Simulation summary

crystal & space group & case & method & remark & result \\
\hline
Ba(SCN)$_2$ & C2/c, monoclinic & electrons as charge carriers & r2SCAN+SOC & - & S (600 K, doping 1e+18 cm⁻³) -765 μV K⁻¹; S (600 K, doping 1e+19 cm⁻³) -567 μV K⁻¹; S (600 K, doping 1e+20 cm⁻³) -369 μV K⁻¹; S (600 K, doping 1e+21 cm⁻³) -171 μV K⁻¹ \\
LiGaAs$_2$O$_7$ & C2, monoclinic & mobile holes (h⁺) & r2SCAN+SOC & - & S (600 K, doping 1e+18 cm⁻³) 793 μV K⁻¹; S (600 K, doping 1e+19 cm⁻³) 595 μV K⁻¹; S (600 K, doping 1e+20 cm⁻³) 397 μV K⁻¹; S (600 K, doping 1e+21 cm⁻³) 204 μV K⁻¹ \\
Ba$_2$Sr(AsO$_4$)$_2$ & R$\bar{3}$m, rhombohedral & electrons as charge carriers & r2SCAN+SOC & - & S (600 K, doping 1e+18 cm⁻³) -476 μV K⁻¹; S (600 K, doping 1e+19 cm⁻³) -281 μV K⁻¹; S (600 K, doping 1e+20 cm⁻³) -112 μV K⁻¹ \\
SrO$_2$ & Pnma, orthorhombic & electrons as charge carriers & HSE06+SOC & - & S (600 K, doping 1e+18 cm⁻³) -652 μV K⁻¹; S (600 K, doping 1e+19 cm⁻³) -454 μV K⁻¹; S (600 K, doping 1e+20 cm⁻³) -262 μV K⁻¹; S (600 K, doping 1e+21 cm⁻³) -99 μV K⁻¹ \\
defect chalcopyrite ZnIn$_2$Se$_4$ & - & electrons as charge carriers & r2SCAN+SOC & - & S (600 K, doping 1e+18 cm⁻³) -344 μV K⁻¹; S (600 K, doping 1e+19 cm⁻³) -163 μV K⁻¹; S (600 K, doping 1e+20 cm⁻³) -52 μV K⁻¹ \\
beta-NaFeO2-type CdGeN$_2$ & - & electrons as charge carriers & HSE06+SOC & - & S (600 K, doping 1e+18 cm⁻³) -367 μV K⁻¹; S (600 K, doping 1e+19 cm⁻³) -182 μV K⁻¹; S (600 K, doping 1e+20 cm⁻³) -57 μV K⁻¹ \\
AgZn$_2$AlSe$_4$ & I$\bar{4}$2m, tetragonal & mobile holes (h⁺) & HSE06+SOC & - & S (600 K, doping 1e+18 cm⁻³) 642 μV K⁻¹; S (600 K, doping 1e+19 cm⁻³) 445 μV K⁻¹; S (600 K, doping 1e+20 cm⁻³) 261 μV K⁻¹; S (600 K, doping 1e+21 cm⁻³) 119 μV K⁻¹ \\
CuCd$_2$GaS$_4$ & Cm, monoclinic & mobile holes (h⁺) & r2SCAN+SOC & The undoped crystal's own electrons and holes change the coefficient by 10 μV/K or more up to 10¹⁸ per cm³ at 300 K, up to 10¹⁹ at 600 K and up to 10²⁰ at 900 K, and the second set's often at heavier doping and lower temperature too. Those values, of which some even have their sign reversed, hang on the gap, and on giving electrons and holes the same relaxation time. r2SCAN usually makes a gap too narrow. HSE06 gives these bands a gap of 1.13 eV & S (600 K, doping 1e+18 cm⁻³) -137 μV K⁻¹; S (600 K, doping 1e+19 cm⁻³) 220 μV K⁻¹; S (600 K, doping 1e+20 cm⁻³) 276 μV K⁻¹; S (600 K, doping 1e+21 cm⁻³) 108 μV K⁻¹ \\